Simulation summary

With r2SCAN meta-GGA, we obtain for Be2AlF7 (C2) a formation enthalpy of -3.63 eV/atom.

Calculations on Pt₂HfS₆ (P3̄1m) with r2SCAN+rVV10 yield a magnetic moment per atom of 0.00 μ_B/atom.

With Boltzmann equation in r2SCAN+U, we obtain for CsTlNi₂Cr₃O₁₂ (P2₁3) (temperature: 300) a mean relative phonon linewidth at room temperature (r2SCAN+U) of 7.0 % and a relative coherence contribution to the lattice thermal conductivity at room temperature (r2SCAN+U) of 83 %.

Calculations on RhIrS₃ (R3̄) (temperature: 300) with r2SCAN+rVV10 yield a c-axis phonon thermal conductivity κph at room temperature (Boltzmann transport equation, r²SCAN meta-GGA) of 24.67 W m-1 K-1.

Calculations on La₂Ga₃AlN₆ (P1) with HSE06 hybrid DFT yield a theoretical minimum direct energy gap of 2.99 eV.

Calculations on TlAlSiO₄ (R3c) with r2SCAN meta-GGA yield a formation enthalpy of -2.70 eV/atom.

With r2SCAN meta-GGA, we obtain for RaNbO₃ (P6₃/mmc) a width of the transparency window above the lowest plasmon of 0.00 eV, a bandwidth of hyperbolic dispersion of 0.00 eV, a chroma √(a*² + b*²) of 26, a L* value of 27, an a* (CIE 1976 L*a*b*) of 21 and a colour coordinate b* of -16.

With r2SCANh, we obtain for Sr4As2O (I4/mmm) a static k value of 32.8.